First-principles data

## triclinic C$_{6}$H$_{12}$O$_{2}$ in P$\bar{1}$, vacant H site (Va$_{\mathrm{H}}$), 2i position, fractional coordinates 0.13, 0.22, 0.2
r2SCAN+rVV10 with HSE06 band edges results
zero-phonon line for electron capture in charge state +1: 5.43 eV
relaxation energy for electron capture in charge state +1: 0.78 eV
average phonon energy for electron capture in charge state +1: 114 meV
classical barrier for nonradiative electron capture in the +1 charge state: 6.96 eV
E$_{em}$ (radiative e⁻ capture, initial charge +1): 4.65 eV
emission FWHM at 300 K for electron capture in charge state +1: 0.71 eV

## Cu6Ge in R-3m, (0001) surface, ending in Cu over Cu and Cu
r²SCAN results
work function φ: 4.3 eV